Simulation summary

When WZ aluminum arsenide (uniaxial strain ∥ [0001]: -1.2%) is calculated with SG4, the energy relative to the unstrained cell is 1.357 meV/atom and the uniaxial stress, positive in tension is -1.559 GPa. When Cs2CdS2 (space group Ibam) (+0.8% biaxial strain in the (010) plane) is calculated with MACE-MPA-0 (machine-learned potential), the energy relative to the unstrained cell is 0.567 meV/atom and the mean in-plane stress, positive in tension is 0.312 GPa. When beta-As2Te3 (space group R-3m) (-1.6% biaxial strain in the (0001) plane) is calculated with DFT-LDA, the energy relative to the unstrained cell is 4.004 meV/atom and the mean in-plane stress, positive in tension is -1.524 GPa. When MgHgO2 (space group R-3m) (+1.2% uniaxial strain along [0001]) is calculated with r²SCAN, the energy relative to the unstrained cell is 2.350 meV/atom and the uniaxial stress, positive in tension is 4.865 GPa.